DFT results

r²SCAN predicts that Fe3SiZr2 (P63/mmc) has a magnetization of 0.59 T and a degree of spin polarisation at the Fermi energy of 31 %.
r²SCAN+SOC gives CsF6MgRh (Imma) a spin-splitting energy ΔE (VB) of 0.00 meV, a VB spin-splitting coefficient α of 0.00 eV Å, a spin splitting of the conduction band of 0.00 meV and a conduction band spin splitting parameter αc of 0.00 eV Å.
r²SCAN gives Ge3NiY (Cmmm) a Ge 4p orbital occupancy per atom of 2.8 and a Ge 4p-band center vs. EF (occupied states) of -3.76 eV.
r²SCAN predicts that NbZn4Zr (F-43m) has a CIELAB lightness of 77, a redness (a*) of -1, a yellowness (b*) of 5 and a chroma C* of 5.